Simulation summary

When v_{As}^0 (next to 3 Ga and 1 In) in InGaPAs (P3m1) (32-atom cell, from the pure elements) is calculated with DFT-PBEsol (remark: doubtful: it includes the strain energy of another functional's geometry), the defect formation enthalpy ΔHf is 3.01 eV.
We ran MACE-MPA-0 (machine-learned potential) on rock-salt MgS (Fm-3m) and found that its E_form is -1.43 eV/atom. In the lab, MgS (Fm-3m) shows a formation enthalpy of -84.39 kcal/mol (298 K).
When the (010) face of orthorhombic distrontium silicide (Pnma) (5.2 Å film) is calculated with DFT-PBE, the nearest-neighbor distance averaged over all atoms is 3.076 Å, the z_max − z_min of the slab's atomic positions is 2.837 Å and the shortest interatomic distance is 3.076 Å.
When Sc3AlIn2N6 (C2/m) is calculated with MACE-MPA-0 (machine-learned potential), the K0 is 193 GPa.
We ran MACE-MPA-0+D3(BJ) (machine-learned potential) on the (11-20) face of CdHgSSe (R3m) (8.5 Å film) and found that its surface energy per unit area is 0.37 J/m2.
When the (11-20) face of AgRu (P-6m2) (4.0 Å film) is calculated with PET-OMat-S (machine-learned potential), the surface energy per unit area is 1.51 J/m2.
We ran DFT-PBEsol on Na5LiC6 (Imm2) (remark: doubtful) and found that its directional harmonic mean hole mass ⟨1/mh*⟩⁻¹ is 2.221 mₑ.
When the (100) face of BeAgGaS3 (P-1) (14.6 Å film) is calculated with HSE06@PBE, the calculated Eg is 1.64 eV.
We ran DFT-PBE on OsRu3GeSn3 (P1) and found that its mean atomic volume is 17.4 A^3/atom.
We ran DFT-PBEsol on Hf4NbC5 (I4/mmm) and found that its unit cell dimension a is 3.235 Å and its unit-cell edge length c is 22.82 Å.
When a (001) slab of columbium carbide (NbC) (about 11 Å thick) is calculated with MS2, the density of states N(E) averaged over approximately EF ± 0.2 eV is 0.352 states/eV per atom.
When v_{Ag}^0 in silver iron oxide (AgFeO2) (R-3m) (28-atom cell, from the pure elements) is calculated with DFT-PBEsol, the defect formation enthalpy ΔHf is -0.02 eV.
When Ti2CuAl3 (Cm) is calculated with DFT-PBE, the shortest interatomic distance is 2.675 Å.
We ran HSEsol on the (11-20) face of Al3PAs2 (P3m1) (9.9 Å film) and found that its CBM depth below vacuum is 4.43 eV.
When the (001) face of FeB-type titanium monoboride (6.9 Å film) is calculated with DFT-PBE, the surface energy per unit area is 3.09 J/m2.
When the (110) face of zinc-blende SiGe (9.8 Å film, hydrogen-capped) is calculated with LAK, the CBM depth below vacuum is 3.10 eV.